Relaxed structures from a DFT study of interstitial H near the interface of Al2O3 on 4H-SiC(0001)

They can include metastable forms and reference structures, such as a clean host or a free molecule. Learned potentials proposed many of the starting structures, and made any amorphous part.

A periodic cell (Al50C75H5O81Si75, charge -1), relaxed in r2SCAN:
286
Lattice="11.0974 0 0 -0.4268 11.0892 0 0.2194 0.2714 24.2736" pbc="T T T"
C 8.173 0.781 0.123
C 4.329 4.395 0.123
C 10.317 3.057 0.218
C 7.321 3.728 0.217
C 6.465 6.641 0.23
C 3.427 7.527 0.239
C 0.437 8.193 0.205
C 5.584 9.615 0.181
C 0.057 0.087 0.298
C 5.176 1.494 0.319
C 1.25 5.215 0.313
C 8.674 8.903 0.259
C 2.582 10.476 0.29
C 2.22 2.363 0.4
C 9.447 5.967 0.426
Si 6.481 0.246 0.806
Si 8.606 2.504 0.792
Si 5.611 3.251 0.831
Si 4.677 6.15 0.792
Si 6.884 8.376 0.788
Si 0.472 1.841 0.888
Si 7.717 5.442 0.9
Si 1.721 6.975 0.851
Si 3.918 9.2 0.898
Si 0.869 9.882 0.88
Si 9 10.671 0.854
Si 3.483 1.08 0.982
Si 2.669 4.153 1.019
Si 10.696 4.725 1.041
Si 9.915 7.685 0.984
H 3.065 5.687 1.492
C 6.47 0.281 2.729
C 8.601 2.505 2.729
C 4.792 6.22 2.745
C 6.91 8.43 2.715
C 3.475 1.036 2.829
C 0.485 1.787 2.784
C 5.603 3.254 2.751
C 7.742 5.454 2.791
C 1.725 6.979 2.781
C 9.876 7.694 2.841
C 3.891 9.182 2.776
C 0.912 9.917 2.776
C 9.022 10.654 2.756
C 2.61 3.96 2.881
C 10.726 4.725 2.877
Si 3.051 5.735 3.335
Si 1.756 0.547 3.415
Si 9.869 1.288 3.393
Si 6.89 2.016 3.363
Si 3.911 2.767 3.439
Si 9.005 4.221 3.426
Si 6.031 4.982 3.396
Si 8.159 7.19 3.403
Si 5.197 7.931 3.366
Si 2.18 8.678 3.41
Si 10.3 9.427 3.414
Si 7.318 10.148 3.375
Si 4.342 10.89 3.408
Si 0.917 3.489 3.464
Si 0.061 6.469 3.458
C 1.762 0.544 5.31
C 9.872 1.287 5.299
C 6.886 2.016 5.279
C 3.911 2.761 5.327
C 0.908 3.496 5.344
C 9.01 4.232 5.32
C 6.027 4.978 5.299
C 3.046 5.731 5.288
C 0.057 6.458 5.339
C 8.159 7.198 5.303
C 5.181 7.941 5.28
C 2.192 8.678 5.309
C 10.301 9.426 5.307
C 7.314 10.149 5.282
C 4.329 10.893 5.302
Si 6.462 0.291 5.912
Si 3.474 1.037 5.927
Si 0.482 1.773 5.939
Si 8.583 2.51 5.926
Si 5.617 3.256 5.924
Si 2.626 4.008 5.925
Si 10.722 4.729 5.947
Si 7.731 5.473 5.925
Si 4.745 6.215 5.913
Si 1.774 6.946 5.933
Si 9.869 7.696 5.927
Si 6.88 8.429 5.921
Si 3.902 9.167 5.924
Si 0.914 9.906 5.931
Si 9.015 10.651 5.919
C 6.451 0.289 7.804
C 3.47 1.036 7.815
C 0.486 1.769 7.827
C 8.579 2.512 7.821
C 5.619 3.261 7.816
C 2.623 3.996 7.823
C 10.722 4.73 7.833
C 7.742 5.48 7.813
C 4.754 6.218 7.816
C 1.766 6.944 7.828
C 9.87 7.701 7.81
C 6.878 8.43 7.815
C 3.895 9.169 7.825
C 0.914 9.899 7.821
C 9.012 10.652 7.809
Si 8.146 0.783 8.441
Si 5.183 1.534 8.429
Si 2.199 2.272 8.447
Si 10.29 2.996 8.442
Si 4.332 4.491 8.441
Si 9.445 5.981 8.448
Si 8.583 8.926 8.444
Si 10.729 11.126 8.439
Si 7.318 3.771 8.459
Si 1.338 5.219 8.458
Si 6.463 6.702 8.458
Si 3.471 7.443 8.456
Si 0.481 8.17 8.451
Si 5.602 9.656 8.463
Si 2.616 10.406 8.456
C 8.122 0.777 10.34
C 5.181 1.547 10.304
C 10.275 2.983 10.328
C 4.332 4.484 10.342
C 9.461 5.998 10.323
C 8.577 8.934 10.325
C 10.731 11.112 10.326
C 2.203 2.277 10.362
C 7.326 3.792 10.378
C 1.335 5.202 10.367
C 6.471 6.697 10.351
C 3.46 7.439 10.361
C 0.487 8.159 10.351
C 5.589 9.65 10.375
C 2.613 10.419 10.365
Si 0.48 1.758 10.909
Si 8.557 2.498 10.902
Si 5.624 3.263 10.928
Si 10.698 4.726 10.947
Si 8.999 10.652 10.914
Si 6.408 0.291 10.986
Si 3.492 1.062 10.963
Si 2.628 4 10.951
Si 7.793 5.535 11.04
Si 4.767 6.214 10.954
Si 1.756 6.916 10.971
Si 9.862 7.719 10.968
Si 6.878 8.417 11.005
Si 3.88 9.161 10.967
Si 0.909 9.878 10.956
H 0.511 1.71 12.384
H 4.732 6.186 12.447
O 10.596 4.677 12.532
O 6.182 0.346 12.619
O 3.633 1.154 12.643
O 8.428 2.438 12.565
O 5.607 3.196 12.603
O 2.773 4.018 12.636
O 1.833 6.87 12.639
O 9.751 7.897 12.624
O 6.914 8.278 12.605
O 3.755 9.254 12.622
O 0.885 9.681 12.604
O 9.071 10.738 12.551
O 8.021 5.688 12.677
Al 4.247 10.831 13.482
Al 4.006 2.908 13.568
Al 8.123 7.432 13.566
Al 9.563 1.065 13.748
Al 9.347 4.14 13.653
Al 2.002 8.496 13.684
Al 10.168 9.448 13.697
Al 6.904 2.368 13.756
Al 2.549 5.44 13.928
O 10.319 2.645 14.125
O 10.488 11.143 14.404
O 7.962 1.036 14.611
O 5.136 1.956 14.642
O 7.734 3.779 14.594
O 8.698 8.918 14.621
O 2.71 10.161 14.603
O 3.933 4.41 14.731
O 2.872 7.103 14.735
O 0.465 8.769 14.785
O 2.038 1.716 14.869
Al 1.097 11.089 14.881
Al 0.698 2.829 15.045
O 1.26 4.577 14.96
O 9.758 5.255 15.046
O 5.154 10.462 15.136
O 7.612 6.83 15.239
Al 7.932 5.146 15.732
Al 6.682 11.189 15.783
Al 0.129 5.513 15.981
Al 3.821 9.628 16.07
Al 8.137 8.394 16.225
Al 4.739 1.399 16.255
Al 4.439 4.417 16.419
Al 2.834 7.181 16.494
O 10.946 2.408 16.615
O 0.97 6.906 16.637
Al 0.363 8.634 16.615
O 0.581 10.712 16.62
O 6.231 4.397 16.76
O 4.524 8.012 16.827
O 6.399 1.396 16.895
O 2.306 8.904 16.853
O 7.359 10.02 16.898
O 3.467 11.14 17.018
O 4.051 2.798 17.136
O 9.692 8.471 17.152
O 8.886 5.079 17.312
O 3.248 5.55 17.265
Al 0.222 0.981 17.582
O 0.34 4.714 17.635
Al 6.84 2.96 17.708
Al 10.031 3.581 17.742
O 7.274 7.451 17.712
Al 1.913 10.47 17.855
O 8.523 2.645 18.097
Al 5.612 7.782 18.219
O 1.847 1.132 18.373
Al 1.872 5.186 18.415
Al 8.631 6.49 18.36
O 9.641 11.218 18.53
Al 3.284 2.139 18.585
O 0.572 9.08 18.61
Al 7.112 10.313 18.686
O 5.528 9.493 18.877
Al 9.888 9.095 18.988
O 10.651 2.578 19.188
O 2.38 3.577 19.202
Al 9.136 1.457 19.398
O 6.146 3.471 19.364
O 9.814 7.248 19.415
O 2.675 10.038 19.358
O 7.369 0.812 19.54
O 4.607 1.2 19.458
O 5.338 6.467 19.524
O 8.167 9.291 19.611
O 1.683 6.452 19.675
Al 4.299 10.481 19.672
O 8.12 5.517 19.756
Al 1.771 8.435 19.832
Al 6.46 5.131 19.955
Al 1.011 2.835 20.096
Al 5.892 2.063 20.472
O 3.384 8.16 20.576
Al 9.422 6.293 20.923
O 10.189 9.727 20.921
O 1.507 1.374 21.036
O 0.635 4.18 21.145
Al 4.403 6.916 21.091
O 9.608 1.182 21.198
Al 1.473 5.809 21.418
Al 8.511 9.187 21.412
O 4.519 10.351 21.431
Al 11.143 0.272 21.493
O 1.357 9.1 21.516
O 4.398 2.557 21.592
O 3.393 5.486 21.612
O 11.011 6.869 21.71
O 8.277 7.399 21.714
O 7.189 2.34 21.792
O 6.446 5.154 21.781
O 5.743 7.889 21.835
O 9.233 4.688 22.004
Al 3.017 9.372 22.026
O 7.264 10.365 21.965
Al 2.954 1.463 22.148
Al 8.251 0.946 22.387
Al 7.642 3.961 22.529
Al 0.002 8.517 22.548
Al 5.745 9.597 22.492
Al 3.929 4.069 22.624
Al 6.878 6.791 22.584
Al 10.819 4.171 22.719
O 2.746 10.977 23.03
O 0.386 0.372 23.142
O 3.563 8.09 23.085
O 9.373 9.156 23.109
O 2.585 2.848 23.179
O 1.151 5.252 23.174
H 5.365 1.759 23.498
H 9.724 6.283 23.613

A periodic cell (Al50C75H5O81Si75, charge -1), relaxed in r2SCAN:
286
Lattice="11.0974 0 0 -0.4268 11.0892 0 0.2194 0.2714 24.2736" pbc="T T T"
C 8.171 0.78 0.119
C 10.319 3.063 0.215
C 7.314 3.732 0.195
C 4.273 4.423 0.165
C 6.483 6.642 0.21
C 0.433 8.188 0.213
C 5.579 9.61 0.174
C 0.05 0.073 0.29
C 5.163 1.49 0.289
C 3.418 7.497 0.256
C 8.674 8.897 0.254
C 2.58 10.464 0.288
C 2.203 2.319 0.363
C 1.279 5.223 0.365
C 9.445 5.962 0.427
Si 4.732 6.186 0.749
Si 6.474 0.248 0.802
Si 8.599 2.508 0.789
Si 5.609 3.241 0.818
Si 6.886 8.381 0.788
Si 0.452 1.824 0.882
Si 7.713 5.431 0.918
Si 1.702 6.995 0.884
Si 3.913 9.19 0.897
Si 0.867 9.881 0.89
Si 8.993 10.666 0.854
Si 3.486 1.065 0.993
Si 2.616 4.038 0.986
Si 9.906 7.679 0.993
Si 10.694 4.727 1.053
C 4.733 6.265 2.647
C 6.466 0.272 2.72
C 8.602 2.503 2.722
C 5.638 3.212 2.688
C 6.906 8.425 2.709
C 3.473 1.078 2.833
C 0.479 1.781 2.775
C 2.546 4 2.801
C 7.688 5.447 2.799
C 1.759 6.939 2.784
C 9.872 7.688 2.845
C 3.881 9.203 2.771
C 0.91 9.912 2.779
C 9.017 10.65 2.752
C 10.692 4.728 2.882
Si 6.892 2.006 3.344
Si 5.178 7.941 3.337
Si 1.766 0.555 3.412
Si 9.864 1.286 3.388
Si 0.886 3.495 3.445
Si 8.966 4.229 3.427
Si 5.898 4.948 3.409
Si 3.107 5.68 3.429
Si 8.143 7.17 3.403
Si 2.182 8.664 3.405
Si 10.295 9.423 3.414
Si 7.311 10.142 3.371
Si 4.327 10.916 3.403
Si 3.935 2.894 3.453
Si 0.066 6.462 3.455
H 4.344 4.501 3.996
C 1.755 0.544 5.307
C 9.866 1.287 5.294
C 6.88 2.016 5.268
C 3.896 2.752 5.341
C 0.905 3.497 5.33
C 9.005 4.233 5.321
C 6.042 4.991 5.32
C 3.03 5.741 5.331
C 0.052 6.46 5.338
C 8.156 7.199 5.302
C 5.173 7.937 5.263
C 2.185 8.678 5.305
C 10.296 9.427 5.306
C 7.307 10.148 5.277
C 4.323 10.893 5.298
Si 6.456 0.294 5.905
Si 3.467 1.034 5.926
Si 0.478 1.773 5.931
Si 8.575 2.511 5.92
Si 5.612 3.261 5.924
Si 2.619 4 5.94
Si 10.717 4.729 5.94
Si 7.734 5.476 5.933
Si 4.751 6.216 5.929
Si 1.758 6.957 5.947
Si 9.863 7.698 5.925
Si 6.873 8.427 5.912
Si 3.897 9.166 5.914
Si 0.908 9.909 5.927
Si 9.009 10.652 5.915
C 6.447 0.29 7.8
C 3.465 1.034 7.818
C 0.481 1.771 7.822
C 8.574 2.513 7.818
C 5.616 3.261 7.819
C 2.616 3.996 7.832
C 10.72 4.731 7.83
C 7.744 5.484 7.821
C 4.751 6.221 7.826
C 1.758 6.949 7.838
C 9.866 7.702 7.81
C 6.871 8.43 7.811
C 3.891 9.169 7.82
C 0.91 9.9 7.819
C 9.007 10.653 7.806
Si 8.141 0.784 8.437
Si 5.178 1.533 8.428
Si 2.194 2.269 8.448
Si 10.286 2.997 8.438
Si 4.33 4.491 8.443
Si 8.578 8.927 8.44
Si 10.724 11.128 8.434
Si 7.316 3.773 8.459
Si 1.332 5.22 8.461
Si 9.444 5.983 8.451
Si 6.463 6.703 8.462
Si 3.466 7.445 8.459
Si 0.474 8.175 8.455
Si 5.597 9.657 8.459
Si 2.612 10.406 8.454
C 8.119 0.778 10.338
C 5.178 1.547 10.304
C 10.272 2.985 10.325
C 4.329 4.485 10.344
C 9.461 5.999 10.326
C 8.573 8.934 10.323
C 10.727 11.114 10.323
C 2.199 2.276 10.365
C 7.325 3.793 10.38
C 1.331 5.203 10.37
C 6.469 6.699 10.355
C 3.457 7.44 10.363
C 0.483 8.162 10.355
C 5.586 9.651 10.373
C 2.61 10.419 10.365
Si 0.475 1.759 10.907
Si 8.555 2.499 10.9
Si 5.623 3.264 10.927
Si 10.695 4.726 10.948
Si 8.996 10.653 10.911
Si 6.405 0.292 10.984
Si 3.489 1.062 10.962
Si 2.625 4 10.951
Si 7.791 5.536 11.041
Si 4.764 6.215 10.955
Si 1.752 6.918 10.972
Si 9.859 7.721 10.967
Si 6.874 8.419 11.005
Si 3.877 9.161 10.965
Si 0.906 9.882 10.956
H 0.5 1.71 12.384
H 4.727 6.187 12.448
O 10.595 4.671 12.534
O 9.071 10.738 12.548
O 6.182 0.347 12.619
O 3.632 1.154 12.644
O 8.432 2.437 12.566
O 5.609 3.196 12.603
O 2.773 4.018 12.637
O 1.831 6.872 12.64
O 9.748 7.9 12.625
O 6.913 8.283 12.606
O 3.752 9.254 12.623
O 0.885 9.691 12.605
O 8.019 5.691 12.679
Al 4.248 10.831 13.48
Al 4.01 2.908 13.564
Al 8.121 7.433 13.564
Al 9.562 1.065 13.745
Al 9.348 4.136 13.654
Al 2.008 8.497 13.678
Al 10.164 9.45 13.692
Al 6.904 2.367 13.754
Al 2.55 5.438 13.926
O 10.318 2.643 14.135
O 10.481 11.142 14.409
O 7.961 1.036 14.61
O 5.136 1.956 14.642
O 7.735 3.778 14.595
O 8.697 8.919 14.622
O 2.714 10.158 14.604
O 3.933 4.407 14.732
O 2.876 7.1 14.733
O 0.468 8.774 14.78
O 2.033 1.705 14.875
Al 1.095 11.077 14.87
Al 0.7 2.824 15.049
O 1.262 4.572 14.961
O 9.758 5.255 15.046
O 5.155 10.462 15.135
O 7.614 6.831 15.24
Al 7.936 5.147 15.729
Al 6.683 11.188 15.78
Al 0.131 5.511 15.979
Al 3.824 9.625 16.067
Al 8.14 8.394 16.224
Al 4.737 1.396 16.253
Al 4.439 4.413 16.419
Al 2.836 7.178 16.491
O 10.953 2.409 16.627
O 0.971 6.906 16.631
Al 0.366 8.634 16.608
O 0.584 10.697 16.614
O 6.23 4.397 16.759
O 4.529 8.011 16.826
O 6.398 1.393 16.895
O 2.311 8.899 16.852
O 7.361 10.021 16.899
O 3.47 11.135 17.021
O 4.05 2.794 17.139
O 9.696 8.47 17.152
O 8.886 5.077 17.312
O 3.249 5.548 17.268
Al 0.228 0.965 17.563
O 0.342 4.719 17.635
Al 6.845 2.959 17.698
Al 10.034 3.583 17.75
O 7.281 7.451 17.713
Al 1.918 10.463 17.853
O 8.525 2.641 18.089
Al 5.619 7.784 18.214
O 1.845 1.122 18.367
Al 1.874 5.184 18.417
Al 8.637 6.488 18.359
O 9.647 11.234 18.53
Al 3.28 2.132 18.585
O 0.576 9.078 18.609
Al 7.115 10.318 18.684
O 5.533 9.492 18.883
Al 9.895 9.088 18.987
O 10.637 2.616 19.22
O 2.376 3.572 19.203
Al 9.144 1.468 19.399
O 6.151 3.468 19.355
O 9.822 7.243 19.415
O 2.679 10.027 19.356
O 7.368 0.818 19.543
O 4.602 1.195 19.467
O 5.349 6.469 19.521
O 8.174 9.296 19.605
O 1.687 6.451 19.679
Al 4.3 10.475 19.677
O 8.126 5.514 19.756
Al 1.774 8.432 19.831
Al 6.465 5.126 19.947
Al 1.01 2.843 20.113
Al 5.911 2.057 20.459
O 3.383 8.15 20.584
Al 9.433 6.289 20.92
O 10.195 9.72 20.914
O 1.515 1.367 21.03
Al 4.412 6.908 21.08
O 9.617 1.173 21.195
O 0.67 4.188 21.177
Al 1.5 5.818 21.429
Al 8.52 9.188 21.406
O 4.516 10.337 21.437
Al 11.152 0.264 21.485
O 1.356 9.092 21.515
O 4.417 2.559 21.593
O 3.414 5.473 21.592
O 11.02 6.854 21.724
O 8.279 7.399 21.697
O 7.207 2.343 21.78
O 6.447 5.15 21.776
O 5.73 7.887 21.852
O 9.253 4.694 21.998
Al 3.017 9.344 22.04
O 7.273 10.366 21.959
Al 2.979 1.441 22.127
Al 8.262 0.948 22.385
Al 7.662 3.962 22.516
Al 5.758 9.604 22.488
Al 3.932 4.066 22.617
Al 6.887 6.788 22.568
Al 0.006 8.509 22.553
Al 10.841 4.203 22.735
O 2.745 10.961 23.027
O 0.383 0.344 23.136
O 3.497 8.028 23.097
O 9.376 9.141 23.105
O 2.587 2.822 23.156
O 1.214 5.269 23.207
H 5.347 1.723 23.471
H 9.707 6.283 23.613

A periodic cell (Al50C75H5O81Si75, charge +1), relaxed in r2SCAN:
286
Lattice="11.0974 0 0 -0.4268 11.0892 0 0.2194 0.2714 24.2736" pbc="T T T"
C 8.165 0.776 0.122
C 4.264 4.389 0.112
C 10.317 3.061 0.219
C 7.305 3.723 0.201
C 6.486 6.631 0.167
C 3.402 7.496 0.21
C 0.425 8.188 0.212
C 5.57 9.608 0.169
C 0.048 0.07 0.294
C 5.162 1.496 0.312
Si 4.74 6.136 0.279
C 8.66 8.891 0.265
C 2.577 10.45 0.281
C 2.206 2.32 0.378
C 1.276 5.218 0.373
C 9.443 5.962 0.427
Si 6.475 0.248 0.805
Si 8.599 2.498 0.791
Si 5.613 3.241 0.833
Si 6.87 8.394 0.79
Si 0.446 1.821 0.889
Si 7.722 5.413 0.896
Si 1.681 6.99 0.871
Si 3.918 9.186 0.898
Si 0.861 9.877 0.89
Si 8.988 10.665 0.859
Si 3.48 1.051 0.984
Si 2.612 4.045 1.002
Si 9.899 7.681 0.994
Si 10.688 4.72 1.054
H 4.432 6.447 1.927
C 6.454 0.282 2.725
C 8.586 2.509 2.725
C 5.583 3.264 2.741
C 6.884 8.42 2.718
C 3.459 1.047 2.828
C 0.479 1.79 2.782
C 7.712 5.463 2.782
C 1.743 6.951 2.784
C 9.865 7.693 2.847
C 3.879 9.183 2.779
C 0.904 9.91 2.782
C 9.011 10.655 2.758
C 2.611 4.02 2.851
C 10.704 4.729 2.885
C 4.708 6.237 2.974
Si 1.742 0.544 3.428
Si 9.856 1.29 3.403
Si 6.88 2.014 3.369
Si 3.898 2.776 3.446
Si 8.984 4.222 3.438
Si 6.028 4.961 3.426
Si 8.146 7.194 3.42
Si 2.173 8.679 3.429
Si 10.287 9.429 3.429
Si 7.308 10.153 3.385
Si 4.328 10.901 3.42
Si 0.893 3.495 3.469
Si 2.978 5.734 3.514
Si 0.041 6.468 3.472
Si 5.186 7.993 3.453
C 1.748 0.547 5.314
C 9.857 1.294 5.301
C 6.867 2.024 5.278
C 3.889 2.772 5.327
C 0.9 3.5 5.343
C 8.992 4.24 5.323
C 6.009 4.987 5.311
C 0.044 6.465 5.346
C 8.142 7.203 5.311
C 5.17 7.959 5.33
C 2.179 8.677 5.321
C 10.287 9.431 5.314
C 7.3 10.154 5.286
C 4.313 10.899 5.307
C 3.014 5.729 5.371
Si 6.448 0.297 5.926
Si 3.457 1.041 5.942
Si 8.568 2.515 5.938
Si 5.6 3.259 5.942
Si 7.72 5.48 5.947
Si 9.854 7.705 5.946
Si 0.897 9.911 5.949
Si 9.003 10.658 5.933
Si 0.467 1.774 5.951
Si 2.602 3.994 5.975
Si 10.707 4.734 5.96
Si 4.738 6.225 5.962
Si 1.742 6.963 5.983
Si 6.876 8.441 5.955
Si 3.882 9.182 5.959
C 6.439 0.295 7.81
C 3.457 1.042 7.822
C 0.473 1.774 7.831
C 8.564 2.518 7.824
C 5.604 3.267 7.823
C 2.608 3.996 7.848
C 10.71 4.734 7.838
C 7.729 5.487 7.823
C 4.742 6.223 7.84
C 9.857 7.707 7.82
C 6.869 8.437 7.833
C 3.88 9.177 7.844
C 0.901 9.904 7.83
C 9 10.659 7.816
C 1.749 6.952 7.856
Si 5.17 1.538 8.444
Si 8.134 0.789 8.454
Si 2.184 2.271 8.47
Si 10.277 3 8.453
Si 7.306 3.776 8.474
Si 4.321 4.493 8.466
Si 1.322 5.222 8.482
Si 9.434 5.987 8.464
Si 6.455 6.709 8.483
Si 3.458 7.451 8.483
Si 0.465 8.18 8.476
Si 8.573 8.934 8.463
Si 5.591 9.664 8.483
Si 2.601 10.414 8.476
Si 10.715 11.133 8.452
C 8.113 0.784 10.348
C 5.17 1.552 10.313
C 10.265 2.989 10.333
C 9.452 6.003 10.332
C 8.568 8.94 10.338
C 10.721 11.119 10.334
C 2.191 2.279 10.376
C 7.316 3.798 10.386
C 4.322 4.489 10.356
C 1.323 5.206 10.38
C 6.461 6.704 10.366
C 3.45 7.444 10.376
C 0.476 8.166 10.366
C 5.579 9.657 10.385
C 2.603 10.425 10.377
Si 0.467 1.763 10.923
Si 8.548 2.505 10.914
Si 5.616 3.268 10.942
Si 8.991 10.659 10.928
Si 6.4 0.297 10.997
Si 3.482 1.066 10.978
Si 2.618 4.003 10.967
Si 10.686 4.729 10.959
Si 4.758 6.219 10.973
Si 1.744 6.921 10.986
Si 9.852 7.724 10.982
Si 6.868 8.425 11.02
Si 3.871 9.166 10.98
Si 0.9 9.886 10.972
Si 7.782 5.541 11.055
H 0.495 1.716 12.397
O 10.587 4.675 12.542
H 4.723 6.19 12.465
O 6.179 0.352 12.628
O 8.429 2.451 12.574
O 5.603 3.199 12.612
O 2.766 4.018 12.646
O 1.826 6.873 12.649
O 9.745 7.901 12.634
O 6.905 8.29 12.618
O 3.748 9.258 12.633
O 0.882 9.693 12.617
O 9.072 10.745 12.561
O 3.628 1.155 12.654
O 8.008 5.7 12.687
Al 4.247 10.835 13.491
Al 4.003 2.908 13.581
Al 8.117 7.439 13.573
Al 9.349 4.13 13.668
Al 2.006 8.494 13.69
Al 10.172 9.448 13.704
Al 9.568 1.064 13.763
Al 6.902 2.372 13.765
Al 2.552 5.441 13.936
O 10.323 2.642 14.145
O 10.493 11.141 14.418
O 7.964 1.041 14.615
O 5.14 1.958 14.648
O 7.735 3.78 14.606
O 8.698 8.93 14.625
O 2.713 10.162 14.616
O 3.934 4.412 14.735
O 2.879 7.104 14.737
O 0.469 8.754 14.785
O 2.047 1.72 14.879
Al 1.108 11.094 14.871
O 1.265 4.578 14.967
Al 0.707 2.833 15.056
O 9.758 5.258 15.054
O 5.153 10.471 15.146
O 7.616 6.839 15.249
Al 7.936 5.154 15.731
Al 6.69 11.186 15.779
Al 0.134 5.517 15.979
Al 3.825 9.627 16.072
Al 8.149 8.398 16.222
Al 4.744 1.388 16.255
Al 4.445 4.415 16.418
Al 2.848 7.177 16.493
O 10.96 2.408 16.635
Al 0.38 8.629 16.605
O 0.598 10.697 16.614
O 0.984 6.902 16.651
O 6.235 4.406 16.764
O 4.541 8.015 16.816
O 6.403 1.385 16.901
O 2.321 8.897 16.871
O 7.371 10.024 16.904
O 3.477 11.133 17.043
O 4.06 2.794 17.135
O 9.707 8.469 17.151
O 8.882 5.07 17.318
O 3.261 5.552 17.274
Al 0.235 0.957 17.55
O 0.338 4.719 17.639
Al 6.855 2.959 17.673
Al 10.033 3.582 17.746
O 7.305 7.46 17.722
Al 1.92 10.466 17.863
O 8.53 2.625 18.078
Al 5.639 7.788 18.186
Al 8.664 6.493 18.348
O 1.84 1.131 18.379
Al 1.873 5.188 18.401
O 9.665 11.234 18.546
Al 3.283 2.137 18.572
O 0.58 9.088 18.613
Al 7.122 10.323 18.68
O 5.546 9.486 18.885
Al 9.9 9.092 18.962
O 10.62 2.638 19.242
O 2.385 3.579 19.203
O 6.176 3.457 19.349
Al 9.153 1.475 19.395
O 9.842 7.254 19.413
O 2.674 10.041 19.379
O 4.609 1.199 19.46
O 5.379 6.455 19.494
O 7.366 0.819 19.564
O 8.194 9.32 19.611
Al 4.305 10.484 19.645
O 1.691 6.448 19.683
O 8.157 5.517 19.759
Al 1.778 8.423 19.811
Al 6.499 5.11 19.912
Al 1.016 2.841 20.093
Al 5.944 2.03 20.425
O 3.399 8.145 20.555
Al 9.456 6.289 20.902
O 1.509 1.369 21.037
Al 4.423 6.885 20.995
O 10.215 9.71 20.965
O 9.614 1.167 21.206
O 0.69 4.179 21.186
Al 1.497 5.822 21.419
Al 8.529 9.206 21.398
O 4.521 10.338 21.419
Al 11.153 0.275 21.488
O 1.367 9.067 21.502
O 4.409 2.538 21.59
O 3.43 5.477 21.594
O 11.023 6.839 21.743
O 8.305 7.416 21.675
O 7.2 2.335 21.793
O 6.471 5.146 21.76
O 5.702 7.858 21.872
O 9.256 4.692 22.016
Al 3.022 9.357 21.983
O 7.269 10.358 21.968
Al 2.973 1.423 22.115
Al 8.258 0.943 22.379
Al 7.668 3.948 22.502
Al 6.927 6.782 22.493
Al -0.006 8.528 22.522
Al 5.751 9.604 22.469
Al 3.897 4.022 22.558
Al 10.85 4.19 22.727
O 2.757 10.951 23.03
O 0.395 0.336 23.144
O 3.443 8.061 23.082
O 9.356 9.138 23.127
O 2.587 2.798 23.174
O 1.237 5.246 23.219
H 5.355 1.761 23.492
H 9.722 6.281 23.613
